Simulation summary

Q: What does HSE06 give for a Ge vacancy near the SiO2/Si0.5Ge0.5(001) interface (Si0.5Ge0.5 strained to Si) (3.7 Å into Si0.5Ge0.5 from interface no. 1, site having 1 Ge and 3 Si atoms as bonding partners) (remark: one site in one model; this method missed its lab check)?
A: The defect level (-1/-2) above E_V of a-SiO2 is 4.70 eV and the depth of the (-1/-2) defect level below the conduction band edge of amorphous SiO2 is 2.77 eV.